* gas-phase dissociative ionization e⁻ + SnMe(OMe)3 → Sn(OMe)3⁺ + CH3 + 2 e⁻: r2SCAN-D4//ωB97X-D3(BJ) (remark: not checked against measurements) thermochemical threshold Eth(0 K) 10.18 eV
* gas-phase ion-pair formation e⁻ + MgEt(OH) → Mg(OH)⁻ + C2H5⁺ + e⁻: r2SCAN-D4//ωB97X-D3(BJ) (remark: not checked against measurements) thermochemical threshold Eth(0 K) 9.38 eV
* alpha-quartz SiO2, (F_i + F_i) complex, q = -1, S = 1/2, approximately C1 symmetry: DD-PBE0 on HSE06 geometries (remark: this charge is never the stable one; HSE06, which gave the structure, may spread the hole too far) total fluorine spin population 0.00 electrons, total oxygen spin population 1.01 electrons, total silicon spin population -0.01 electrons
* 4H-SiC (P63mc), Ti on Si's site next to a vacancy of Si, 4H polytype, charge -3, spin 1/2, on the hexagonal site of Si and the quasi-cubic site of Si, about C1 symmetry, nucleus: Si with 4 C at 1.83 to 1.90 Å, 1.83 Å from the atom with the most spin: r2SCAN on HSE06 geometries (remark: the isotropic part lacks core polarization) ²⁹Si isotropic hyperfine coupling constant 30.2 MHz, axial spin-dipolar term b of the ²⁹Si A-tensor (A∥ = a_iso + 2b) 0.63 MHz
* Ir (Fm-3m), free-standing 0.67 nm thick (111) film, 3 atomic layers, with 7.8 O atoms/nm² adsorbed in an ordered layer on the top face: r²SCAN (remark: magnetic here, unlike the bulk, perhaps spuriously; functionals differ widely on its moments) DOS(EF) normalised by the number of atoms in the conductor 1.29 states/(eV atom)
* a single Ir adatom on Mo(211): transition-state theory on PBEsol with r2SCAN+rVV10's prefactor (remark: the same calculation in r2SCAN+rVV10 missed its lab check on barriers; the prefactor is assumed, and may be tenfold off) single-path rate of place exchange between adatom and surface atom at 25 °C 2.8e-11 s⁻¹, single-path rate of place exchange between adatom and surface atom at 100 °C 1.1e-06 s⁻¹, single-path rate of place exchange between adatom and surface atom at 250 °C 0.18 s⁻¹, single-path rate of place exchange between adatom and surface atom at 400 °C 140 s⁻¹
* clean Co(0001) surface, reaction Ru(tmm)(CO)3 → Ru(tmm)(CO)2* + CO* (Ru(tmm)(CO)3 = tricarbonyl(trimethylenemethane)ruthenium) at a full inhibitor layer of ethanol (bound by EtOH → C2H5O* + ½ H2; 5.4 per nm²), less one molecule per cell,, 1.47 nm² supercell: optB88-vdW//r2SCAN+rVV10 (remark: not checked against measurements; the reference layer relaxed to a lower form) E(adsorbed products) − E(separated reactants) -0.29 eV
* gaseous IrI⁺, quartet, cation of: iridium monoiodide: r2SCAN-D4//ωB97X-D3(BJ) (remark: the doublet is spin-contaminated, so the true gap may differ much; the ion may have a lower form) relative electronic energy of the doublet state (quartet = 0) 0.52 eV
* monoclinic ZrO2, vacancy-assisted diffusion of substitutional Si on Zr sites, path: the lowest for long-range travel within one plane, charge -4: GGA-PBEsol (remark: a rival form or path lies close; not checked against measurements) activation volume for migration (positive when the barrier increases with pressure) -16.5 Å3, biaxial strain sensitivity of the activation energy for migration, (001) plane, tension positive 144 meV/%, strain sensitivity of the diffusion (migration) barrier, ∂Em/∂ε, uniaxial stress along [100], tension positive 27 meV/%
* oxidative addition reaction Ru(dmbd)(CO)2 + CH4 → RuH(dmbd)(CH3)(CO)2 in the gas phase, dmbd: 2,3-dimethylbutadiene: ωB97M-V//ωB97X-D3(BJ) (remark: this method missed its lab check on activation energies) ΔHTS (298 K, singlet, step 1 of 2, vs. separated reactants) 39.1 kJ mol⁻¹
* α-B2O3: rev-vdW-DF2 (remark: has imaginary modes; on a k-mesh that can miss the band edges) theoretical electronic band gap 6.47 eV; vs experiment: band gap 9.0 eV (α, hexagonal)
* gas-phase reaction NbCl4(SH) → NbCl4 + SH: a collision-limit estimate on ωB97M-V//PBE0-D3(BJ) (remark: not checked against measurements) upper-bound log10 k(p→∞) at 200 °C, with k in s⁻¹ -3.6, upper-bound log10 k(p→∞) at 300 °C, with k in s⁻¹ 0.1, upper-bound log10 k(p→∞) at 400 °C, with k in s⁻¹ 2.7